A complex of tin replacing gallium and a nitrogen vacancy in wurtzite gallium nitride [P63mc] (charge +1, spin 1/2, about C1 symmetry, nucleus: Ga with 4 N at 1.93 to 1.95 Å, 6.51 Å from the atom with the most spin) was studied in PBEsol on HSE06 geometries, where its ⁶⁹Ga quadrupole coupling constant equals -5.19 MHz and its local spin population from Voronoi analysis equals 0.007 electrons.

Within HSE06, N on O's site next to Sn on Ga's site in β-Ga2O3 [C2/m] (charge +1, spin 1/2, on the Ga site with 6 O at a mean 2.00 Å and the O site with 3 Ga at a mean 1.87 Å, about Cs symmetry, nucleus: Ga with 4 O at 1.82 to 1.89 Å, 3.46 Å from the atom with the most spin, mean of 2 alike) is found to have a ⁶⁹Ga quadrupole coupling constant of 20.6 MHz, an EFG asymmetry parameter η of 0.50, a local spin population from Voronoi analysis of -0.001 electrons and a PAW-sphere p spin population of the atom of -0.001 electrons.